DFT results

optPBE-vdW predicts that Ni₂PtFe₄Mn (Cm, monoclinic) has a calculated band gap of 0.00 eV.
HSE06 hybrid DFT gives the InScS₂ (11-20) surface (R-3m, rhombohedral) (3.7 Å thick film) a calculated band gap of 2.94 eV.
HSE06 hybrid DFT predicts that the VNb₂ZrN₄ (100) surface (Imm2, orthorhombic) (5.9 Å thick film) has a calculated band gap of 0.00 eV.
BEEF-vdW gives the (010) surface of H2PbAlO2F3 (P-1) (11.6 Å film) a calculated band gap of 4.11 eV.
HSE06 hybrid DFT predicts that CrB-type SrGe (Cmcm) has a calculated band gap of 0.00 eV.
PBE0 predicts that InCs₂Cl₅ (I4mm, tetragonal) has a calculated band gap of 5.77 eV.
HSE06 hybrid DFT gives the (11-20) surface of FrPbCO3F (P-6m2) (13.5 Å film) (remark: doubtful: the cells may differ in a second way, such as a distortion that only some of them made, so their differences needn't come from the stated change) a calculated band gap of 4.65 eV.
DSH gives HfH₂S₂ (C2/m, monoclinic) a calculated band gap of 2.57 eV.
HSE12s gives the NiZrSi (11-20) surface (P6₃mc, hexagonal) (8.0 Å thick film) a calculated band gap of 0.00 eV.
HISS gives the Pd₃K₂Se₄ (110) surface (Fmmm, orthorhombic) (5.5 Å thick film) a calculated band gap of 0.44 eV.
SCAN0 predicts that Mg₄AsSe₂I (I-4, tetragonal) has a calculated band gap of 3.63 eV.
DD-RSH-CAM predicts that SnPbBiLaO₆ (R3, rhombohedral) has a calculated band gap of 3.72 eV.
HSEsol predicts that MnRh2Al3 (P4/mmm) has a calculated band gap of 0.00 eV.
DFT (PBEsol) predicts that CsKHf2Te4 (Pm) has a calculated band gap of 0.00 eV.
optB88-vdW predicts that a 2D form of SnLu₂Cl₂ (P-3m1, trigonal) (1 ML) has a calculated band gap of 0.00 eV.
r2SCAN meta-GGA predicts that the rubidium tetrabromoaurate (001) surface (P2₁/c, monoclinic) (13.1 Å thick film) has a calculated band gap of 1.61 eV.